DFT results

With HSE06-D3(BJ)//r2SCAN+rVV10, we obtain for the reaction Si-H* + MoO2Cl2 → Si-(MoO2Cl2·H)* on 4H-SiC(0001) surface with each outermost Si atom capped by a single H (0.98 nm² cell) (remark: not checked against measurements; on the hexagonally stacked one of this polytype's two terraces) a reaction energy (from the separated reactants to the adsorbed products) of -1.04 eV.

With r2SCAN+rVV10, we obtain for a freestanding (010)-oriented antipolar Pbca ZrO₂ thin film with a thickness of 4 cation layers (indexed on a 10.1 × 5.3 × 5.1 Å cell, bare) (remark: not checked against measurements) a spacing between cation layers 1 and 2 (counted from the surface, mean of both faces) of 2.514 Å and a spacing between cation layers 2 and 3 (counted from the surface, mean of both faces) of 2.659 Å.

Calculations on gaseous Ir(PMe3)⁺ (triplet, cation of: (trimethylphosphine)iridium) with ωB97X-D3(BJ) yield a zero-point energy of 3.146 eV.

Calculations on the reaction Hf(NMe2)4 → C8H23HfN4* + H* (by C-H scission; Hf(NMe2)4 = tetrakis(dimethylamido)hafnium) at a full inhibitor layer of benzotriazole (bound by benzotriazole → C6H5N3*; 2.0 per nm²), less one molecule per cell, on clean W(110) surface (1.48 nm² cell) with r2SCAN+rVV10 (remark: not checked against measurements) yield a transition-state energy (relative to the separated reactants) of -1.99 eV, an activation barrier (from the adsorbed state) of 0.45 eV, a shift of the transition-state energy by the inhibitor (inhibited less uninhibited surface, each at its best site) of 1.62 eV and a reaction energy (from the separated reactants to the adsorbed products) of -3.20 eV.

With optB88-vdW//rev-vdW-DF2, we obtain for the reaction Ru(hfac)* → Ru(CF3C(O)CC(CF3)O)* + H* on Ru(0001) (hfac: hexafluoroacetylacetonate) (remark: the same calculation in rev-vdW-DF2 missed its lab check) an activation barrier from the adsorbed reactant of 0.48 eV.

Calculations on the reaction CoH(PF3)4(g) + SiCl4(g) + 3/2 H2(g) → CoSi(s) + 4 PF3(g) + 4 HCl(g) with ωB97M(2) with measured sublimation enthalpies and rev-vdW-DF2's formation energy of the solid (remark: the same calculation in ωB97M-V missed its lab check) yield a reaction enthalpy at 298 K of 5.82 eV.

Calculations on the reaction O-H* + HfI4 → O-HfI3* + HI at a full inhibitor layer of acetylacetone (enol) (bound by Hacac + OH* → C5H7O2* + H2O; 3.3 per nm²), less one molecule per cell, on amorphous HfO₂ surface with an OH density of 6.7 nm⁻² (1.19 nm² cell) with rev-vdW-DF2//r2SCAN+rVV10 (remark: not checked against measurements; one patch of a glass that a learned potential made) yield a reaction energy (from the separated reactants to the adsorbed products) of -1.35 eV.

With LDA, we obtain for perovskite SrZrO3 ((111) film at 0% biaxial strain, space group Pnma, pseudocubic axes a ≤ b ≤ c) (remark: not checked against measurements) a lattice constant a of 4.043 Å, a lattice constant b of 4.065 Å, a lattice constant c of 4.065 Å, a volume per formula unit of 66.82 Å³, a mean bond angle at the anions that join octahedra of 154.2 degrees and a largest deviation of a cell angle from 90° of 0.3 degrees.

Calculations on an excess nitrogen atom in a-WN (in one cell, at the highest saddle of the easiest endless path, with nearby atoms N 1.75, W 1.86, W 1.93 Å away, without zero-point energy) with PBEsol on rescaled r2SCAN geometries (remark: not checked against measurements; exchange with the host's own atoms wasn't searched, and may be easier; for H in metallic glasses such barriers are mostly above the measured ones; a learned potential made the glass) yield an activation energy of permeation (per atom, from N2 gas) of 1.74 eV and an activation energy of diffusion of 2.36 eV.

With HSE06 + Boltzmann transport with a constant relaxation time, we obtain for monoclinic TaTe₂ (C2/m, no. 12) (r2SCAN structure, axes b < c < a) (remark: the same calculation in r2SCAN missed its lab check on Hall coefficients for a constant mean free path; without dispersion, so weakly bound layers or chains may lie too far apart; so anisotropic that a polycrystal's value can lie far from the mean) an ordinary weak-field Hall coefficient at 295 K (negative if electron-like) (averaged over directions) of -1.52 ×10⁻¹⁰ m³/C.

With PBEsol, we obtain for monoclinic (P21/c) HfO2 with Gd on 12.5% of the cation sites, Ce on 6.25% of the cation sites and compensating vacancies on 3.12% of the O sites (stress-free, one quasi-random Hf26Gd4Ce2O62 cell) (remark: not checked against measurements) a mean optical permittivity of 4.97.

Calculations on nickel on the gallium site in beta-Ga₂O₃ (C2/m, no. 12) (octahedral Ga site, charge -1, 2 unpaired electrons, no free-carrier scattering, 1e20 defects/cm³) with HSE06 (partly with r2SCAN force constants) + T-matrix and Boltzmann transport (remark: the same calculation in r2SCAN missed its lab check on dopants that give free carriers; the defect's scattering is probably a little low; leaves out scattering by the defect's spin or reorientation) yield a mean phonon-defect scattering rate (1.5 THz) of 0.19 ns⁻¹, a mean phonon-defect scattering rate (2 THz) of 0.76 ns⁻¹, a mean phonon-defect scattering rate (3 THz) of 3.3 ns⁻¹, a mean phonon-defect scattering rate (4 THz) of 17 ns⁻¹ and a mean phonon-defect scattering rate (6 THz) of 27 ns⁻¹.

Calculations on gaseous IrF5 (name: iridium pentafluoride) with PBE0-D3(BJ)//ωB97X-D3(BJ) (remark: the singlet is spin-contaminated, so the true gap is probably about twice this) yield an electronic energy of the singlet relative to the triplet of 0.27 eV.

With RPBE//r2SCAN+rVV10, we obtain for the reaction GeH4(g) → GeH3* + H* (dissociative adsorption) at the two atoms of one dimer (bare Si and bare Si) on clean (001)-oriented Si₀.₂₅Ge₀.₇₅ surface with a 2×1 surface unit cell (2.51 nm² cell) (remark: r2SCAN+rVV10 missed its lab check on barriers; one random arrangement of the alloy) an activation barrier (from the adsorbed state) of 0.37 eV, a transition-state energy (relative to the separated reactants) of 0.40 eV and a reverse barrier of 2.11 eV.

With r2SCAN, we obtain for the Ge3≡Ge• center with its central Ge replaced by P near the interface between Al₂O₃ and Ge(001) (0.5 Å into the Ge from interface 2, the lower (001) face of Ge against Al2O3) (remark: one site in one model; shallow levels aren't counted) a stable charge across the gap of Ge of 0.00 e.

With a mean-field microkinetic model on optB88-vdW//rev-vdW-DF2 (worse than guessing on published processes), we obtain for NiAl on Al/Ni-terminated NiAl(110) (thermal ALD, dosing order: Ni(Me-amd)2, Al(CH₃)₃) (doses: 10 Pa for 2 s then 100 Pa for 10 s, with 5 s purges, Me-amd: N,N'-dimethylacetamidinate) (remark: this model missed its lab check; growth from the precursor alone may be false; the precursor already loosens a ligand as it lands; the model has no sink for the precursor's carbon, so any that stays limits growth; self-limited growth, off the film's composition, with solid C favoured) a net Al growth per cycle (100 °C) of 0.00 atoms/nm² and a net Ni growth per cycle (100 °C) of 2.8 atoms/nm².